Simulation summary

transition-state theory on optB88-vdW//r²SCAN+rVV10 run on a-SiO₂ with an OH site density of 4.1 sites/nm², reaction [C4H12NSi]* + Mo(cht)(CO)3 → [C4H12NSi]Mo(cht)(CO)2* + CO (Mo(cht)(CO)3 = tricarbonyl(cycloheptatriene)molybdenum) at a full inhibitor layer of bis(dimethylamino)dimethylsilane (bound by SiMe2(NMe2)2 + H* → SiC4H12N* + C2H7N; 2.1 per nm²), less one molecule per cell,, surface cell area 1.45 nm², p = 10 Pa (remark: not checked against measurements; a lower path may exist; from a constrained structure, not a true saddle; one patch of a glass that a learned potential made; the constraint may raise the top; the reference layer relaxed to a lower form; the slab has a lower form; with estimated vibrations) finished: base-10 logarithm of the per-site net rate in s⁻¹ at 150 °C, assuming no competing reactions = -14.3, base-10 logarithm of the per-site net rate in s⁻¹ at 250 °C, assuming no competing reactions = -11.9, base-10 logarithm of the per-site net rate in s⁻¹ at 350 °C, assuming no competing reactions = -10.2